SiHF⁺ formation from gas-phase SiHFI (e⁻ + SiHFI → SiHF⁺ + I + 2e⁻) by CCSD(T)//ωB97X-D3(BJ) (remark: not checked against measurements) → reaction threshold energy from thermochemistry at 0 K 11.29 eV